First-principles data

With r2SCAN+rVV10, we obtain for PH3 adsorbed on amorphous Si3N4 with 4.3 NH2 and 4.3 NH per nm² (coverage 0.86 per nm², intact) (remark: not checked against measurements; one small patch, and a learned potential made the glass; the surface is metastable, as it has a lower form) an adsorption energy (negative if bound) of -0.34 eV.
With RPBE-D3//r2SCAN+rVV10, we obtain for aniline adsorbed on α-quartz SiO2(0001) with 9.7 geminal silanols per nm² (molecular adsorption, coverage 0.70 nm⁻²) (remark: the same calculation in r2SCAN+rVV10 missed its lab check) an adsorption energy (negative if bound) of -0.58 eV.
With RPBE-D3//r2SCAN+rVV10, we obtain for atomic Br adsorbed on fluorinated monoclinic HfO2(-111), with 18.3 F per nm² (0.76/nm² coverage) (remark: not checked against measurements; the surface is metastable, as it has a lower form; a bond of the surface opens) an adsorption energy (negative if bound) of -0.16 eV and an adsorption energy (against half a free Br2 molecule) of 0.96 eV.
Calculations on PH3 adsorbed on bare TiSi2(001), Strukturbericht type C54 (molecular adsorption, coverage 0.64 nm⁻²) with rev-vdW-DF2 (remark: not checked against measurements; the thin slab distorts; the surface is metastable, as it has a lower form; at best metastable, as a reacted form is lower in r2SCAN+rVV10) yield an adsorption energy (negative if bound) of -1.09 eV.
With HSE06-D3//r2SCAN+rVV10, we obtain for GaMe3 adsorbed on Si(100)-(2×1), with one H on each dimer atom (molecular adsorption, coverage 0.85 nm⁻²) (remark: not checked against measurements; at best metastable, as a reacted form is lower in r2SCAN+rVV10) an adsorption energy (negative if bound) of -0.58 eV.
With r2SCAN+rVV10//rev-vdW-DF2, we obtain for RuOF4_ads on ruthenium (0001) (remark: the same calculation in rev-vdW-DF2 missed its lab check) an adsorption energy (negative if bound) of -5.40 eV and a formation energy (against Ru(s), HF(g), H2O(g) and H2(g)) of -0.53 eV.
Calculations on TaF4* on Si-terminated TaSi2(10-12) with r2SCAN+rVV10//rev-vdW-DF2 (remark: the same calculation in rev-vdW-DF2 missed its lab check) yield an adsorption energy (negative if bound) of -2.52 eV and a formation energy (against Ta(s), HF(g) and H2(g)) of -5.66 eV.
With RPBE//rev-vdW-DF2, we obtain for BH2F(ads) on B-precovered Mo(110) with an B areal density of 23.2 × 10^14 cm⁻² (cell cross-section 1.12 nm^2) (remark: the same calculation in rev-vdW-DF2 missed its lab check on clean surfaces; a bond is so stretched that an adsorbate may be little more than its pieces) an adsorption energy (negative if bound) of -0.83 eV and a change in adsorption energy from the clean surface (positive if weaker) of 0.65 eV.